Computed values

ZrHfO4 [P2/c], (001) face, 10.6 Å thick layer; RPBE; CBM depth below vacuum 2.14 eV
InBi, (100)-oriented film, ca. 7 Å thick, outermost bismuth exchanged for antimony; DFT-PBE; mean density of states in a window of roughly ±0.2 eV centred on EF 0.587 states/eV per atom
Fe8PbSbAs2 [I4mm]; rSCAN; net spin moment 1.75 μB per atom
SiGe5N8 [Pm], Bi on the Ge site (site 5 of 5), substituted fraction x = 1/10; HSEsol; calculated gap between the highest occupied and lowest unoccupied levels 0.000 eV